WC predicts that In_Mg (site 3 of 3) in ordered MgSe0.4Te0.6 in C2/m (on 1 of 15 sublattice sites) (remark: doubtful: it includes the strain energy of another functional's geometry) has a ΔE_sub of 1.67 eV.
r2SCAN predicts that Zn_Si in Mo5B2Si in Fmmm (on 1 of 4 sublattice sites) (remark: doubtful: it includes the strain energy of another functional's geometry) has a ΔE_sub of 1.47 eV.
PBEsol gives Sb substituting for Ge in GeCSi6 in R3 (1 in 4) (remark: doubtful: it includes the strain energy of another functional's geometry) a ΔE_sub of 1.25 eV.
PBE gives Al_Ge (site 3 of 9) in ordered Sn0.25Ge0.75 in P3m1 (on 1 of 27 sublattice sites) (remark: doubtful: it includes the strain energy of another functional's geometry) a ΔE_sub of -0.04 eV.
revPBE predicts that Mo_Hf in hafnium trialuminide in C2/m (on 1 of 8 sublattice sites) (remark: doubtful: it includes the strain energy of another functional's geometry) has a ΔE_sub of 1.07 eV.
r²SCAN+rVV10 predicts that Co_Ir in Ti2Ru2IrRhAl2 in I4mm (on 1 of 4 sublattice sites) (remark: doubtful: it includes the strain energy of another functional's geometry) has a ΔE_sub of 1.38 eV.
rev-vdW-DF2 predicts that Hg_In in ordered In0.25Ga0.75Se0.75S0.25 in P3m1 (on 1 of 4 sublattice sites) (remark: doubtful: it includes the strain energy of another functional's geometry) has a ΔE_sub of 1.28 eV.
RPBE predicts that Ge_Sb in ordered InP0.5Sb0.5 in P3m1 ((0001)-oriented, in-plane biaxial strain of +0.5%, 1 of 9 sites doped) (remark: doubtful: it includes the strain energy of another functional's geometry) has a ΔE_sub of 0.24 eV.
LDA gives Cd_Al (site 2 of 3) in MoAl2 in Cmmm (on 1 of 36 sublattice sites) (remark: doubtful: it includes the strain energy of another functional's geometry) a ΔE_sub of 1.59 eV.
PBEsol predicts that Sb_Si (next to 4 Hf, 2 Si and 3 Ti) in ordered Hf0.5Ti0.5Si in P21/m (on 1 of 16 sublattice sites) (remark: doubtful: it includes the strain energy of another functional's geometry) has a ΔE_sub of 2.21 eV.
PBE predicts that Li_Hg in ordered Cd0.5Hg0.5Te in R3m (on 1 of 7 sublattice sites) (remark: doubtful) has a ΔE_sub of -0.79 eV.
PBEsol predicts that Sn_Al (site 5 of 5) in ordered W0.5Mo0.5Al5 in P312 (on 1 of 30 sublattice sites) has a ΔE_sub of 1.08 eV.